DFT results

According to GGA-PBEsol, Sn at the Al position in tetragonal MoPd$_{6}$Al (P4/mmm) (1 of 4 replaced) (remark: doubtful) has a net spin magnetisation per cell of 2.395 μB.
According to AM05, a neutral Cd vacancy (next to 3 Se and 1 Te) in MgCd4Se2Te3 (Cm) (30-atom cell, from the pure elements) (remark: doubtful: it includes the strain energy of another functional's geometry) has a defect formation enthalpy ΔH$_{f}$ of 3.22 eV.
At the HSE06 level, a (110)-oriented surface of tetragonal TiV$_{2}$ (I4/mmm) (6.4 Å slab) shows a near-Fermi-level density of states (DOS, window half-width ≈ 0.2 eV) of 1.109 states/eV per atom.
At the sX-LDA level, orthorhombic SnO (P2$_{1}$2$_{1}$2$_{1}$) shows a theoretical E$_{g}$ of 1.16 eV. Experiment gives SnO (P4/nmm) a band gap of 0.7 eV (indirect, optical absorption).
At the optB88-vdW level, Se at the Te position in trigonal Pt$_{2}$Bi$_{3}$Te (P$\bar{3}$) (1 of 6 replaced) shows a near-Fermi-level density of states (DOS, window half-width ≈ 0.4 eV) of 0.460 states/eV per atom.
According to r²SCAN, a neutral Cd-on-Pb antisite (site 3 of 3) in Pb5CdS6 (P-3m1) (36-atom cell) has a theoretical largest energy gap near the Fermi level of 1.206 eV and a theoretical HOMO-LUMO gap of 1.206 eV.
According to LDA, a (100)-oriented surface of tetragonal ZrV$_{2}$B$_{2}$ (I4/mmm) (10.2 Å slab) has a theoretical E$_{g}$ of 0.00 eV.
According to HSE06, monoclinic Nb$_{5}$GaSn$_{2}$ (C2/c) has a near-Fermi-level density of states (DOS, window half-width ≈ 0.4 eV) of 0.467 states/eV per atom.
At the r²SCAN level, trigonal Hf$_{2}$CoCuGe$_{2}$ (P3m1) shows a formation energy of -0.60 eV atom⁻¹.
At the HSE06 level, Ti at the Sn position in CdI2-type SnSe$_{2}$ (1 of 9 replaced) shows a theoretical largest energy gap near the Fermi level of 1.023 eV and a theoretical HOMO-LUMO gap of 1.023 eV. As measured, undoped SnSe2 (CdI2 type, P-3m1) has a band gap of 1.03 eV (single crystal, 77 K, indirect, forbidden transitions, phonon energy ignored, optical absorption edge).
At the vdW-DF level, Ru substituting for Ir in CaIr2RhAl4 (R-3m) (12.5% Ru) shows a near-Fermi-level density of states (DOS, window half-width ≈ 0.4 eV) of 0.263 states/eV per atom.
At the rev-vdW-DF2 level, Ge6Se5S (Imm2) shows a formation energy of -0.19 eV atom⁻¹.
At the rev-vdW-DF2 level, monoclinic ordered NbSnTe$_{0.5}$S$_{2.5}$Se (Cm) shows a volume of 24.1 Å3/atom.
At the r²SCAN level, tetragonal Mg$_{3}$Y$_{4}$Ag (P4/mmm) shows a near-Fermi-level density of states (DOS, window half-width ≈ 0.4 eV) of 0.891 states/eV per atom.
At the GGA-PBEsol level, a (110)-oriented surface of cubic TaNbVW (F$\bar{4}$3m) (4.5 Å slab) shows a surface formation energy of 2.79 J m-2.
According to HSE06, the (100) surface of CaAlSiN3 (P21) (9.8 Å film) has an avg. NN distance r$_{NN}$ of 1.861 angstrom, a z$_{max}$ − z$_{min}$ of the slab's atomic positions of 8.226 angstrom and a minimum distance between any two atoms of 1.715 angstrom.